Cu3CdSbS5 in Pmn21, No. 31 by r2SCAN+rVV10 => magnetization M 0.0 Bohr magnetons per atom
silicon monoxide (SiO) in P2221, No. 17 by r²SCAN => ρ 2.33 g/cm³, energy relative to competing phases 100 meV/atom, crystal binding energy relative to isolated atoms 5.92 eV atom⁻¹; vs observed: SiO (phase not stated): density 2.23 g/cm³